{"compound": "(11-20) ordered CdSe0.5Te0.5 surface", "space_group": "P3m1", "system": "6.7-Å-thick slab", "method": "PBEsol", "calculated smallest direct gap [eV]": 1.713}
{"compound": "(11-20) CoAg surface", "space_group": "P-6m2", "system": "6.7-Å-thick slab", "method": "PBEsol", "density of states within about 0.2 eV of the Fermi level [states/eV per atom]": 1.137, "largest spin moment on one atom [μB]": 1.774}
{"compound": "ordered Sn0.25Ge0.25Si0.5O2", "space_group": "Immm", "method": "HSE06@PBE", "calculated widest gap near the Fermi level [eV]": 4.516, "calculated gap between filled and empty levels [eV]": 4.516}
{"compound": "(100) HfNF surface", "space_group": "Pmn2_1", "system": "5.0-Å-thick slab", "method": "optB88-vdW", "electron affinity [eV]": 3.5}
{"compound": "PbSb2Te4", "system": "nanosheet", "method": "HSE06", "ionization potential [eV]": 5.4}
{"compound": "TiNbRu4Al2", "space_group": "P4/mmm", "system": "mercury replacing aluminum (Hg_{Al}) (site 2 of 2), substituted fraction x = 1/8", "method": "LDA", "lattice constant a [Å]": 4.291, "lattice constant c [Å]": 6.062, "mean distance from the doped site to its 8 nearest neighbours [Å]": 2.695, "change in volume per atom [%]": 1.448}
{"compound": "BaSrTi2O6", "space_group": "Pm", "system": "V substituting for Ti (site 2 of 2), 25% V", "method": "SCAN", "net spin moment of the cell [μB]": 1, "largest spin moment on one atom [μB]": 0.845}
{"compound": "ordered Sn0.375Si0.625", "space_group": "R3", "method": "LDA", "remark": "doubtful: it includes the strain energy of another functional's geometry", "energy of formation [eV per atom]": 0.3}